Calculated properties

[MACE-MPA-0 (machine-learned potential)] Ga4Al2P3Sb3 (P3m1), Pb substituting for Ga (site 2 of 4), 1 in 12: energy of substitution = 1.34 eV
[r2SCAN] MoMnGaC (P-3m1), Ge substituting for Ga, 1 in 8: energy of substitution = 0.50 eV